DFT results

BiCaO₆Sr₂ [P2₁/c] by r2SCAN → shear modulus 43.2 GPa, Young's modulus 114 GPa, Poisson ratio 0.31, density 5.71 g/cm³, hydrostatic bulk modulus 102 GPa, universal anisotropy index 0.10
Ag₂BeSiTe₄ [I-4] by r²SCAN+rVV10 → shear modulus 19.7 GPa, Young's modulus 52.6 GPa, Poisson ratio 0.33, density 5.74 g/cm³, hydrostatic bulk modulus 52.6 GPa, universal anisotropy index 0.78